According to rev-vdW-DF2, NbVN2 (Pmm2) (1 + 1 superlattice) has a calculated E_gap of 0.00 eV.
According to HSE06+D3, Bi4S4Br2ICl (Fmm2) has a calculated E_gap of 2.24 eV.